formula  symmetry  system  functional  remark  ²⁹Si isotropic hyperfine coupling constant [MHz]  anisotropic part b of the silicon-29 hyperfine interaction (where A∥ = a + 2b) [MHz]
4H-SiC  -  interstitial molybdenum atom, 4H polytype, charge +2, spin 1, about Cs symmetry, nucleus: Si with 4 C at 1.76 to 2.04 Å and 1 Mo at 2.24 Å, 2.24 Å from the atom with the most spin, mean of 2 alike  HSE  the ground state is unsure; the isotropic part lacks core polarization  16.1  1.07
diamond cubic Si  Fd-3m  Bi on Si's site next to a vacancy of Si, charge -1, spin 1, about C3v symmetry, nucleus: Si with 4 Si at 2.36 Å, 3.91 Å from the atom with the most spin, mean of 3 alike  DD-PBE0 on HSE06 geometries  the isotropic part lacks core polarization  -8.48  -1.44
β-Si3N4  -  defect pair of hafnium on the silicon site and an interstitial oxygen atom, charge -1, spin 1/2, about C1 symmetry, nucleus: Si with 4 N at 1.76 to 1.85 Å and 1 O at 1.79 Å, 1.79 Å from the atom with the most spin  PBEsol on HSE06 geometries  this charge is never the stable one; the isotropic part lacks core polarization  20.6  -0.94
zinc blende Si0.5Ge0.5  -  interstitial manganese atom, an ordered alloy, charge +2, spin 5/2, about Td symmetry, nucleus: Si with 4 Ge at 2.40 to 2.47 Å and 1 Mn at 2.51 Å, 2.51 Å from the atom with the most spin, mean of 4 alike  PBEsol on HSE06 geometries  the isotropic part lacks core polarization  3.20  1.04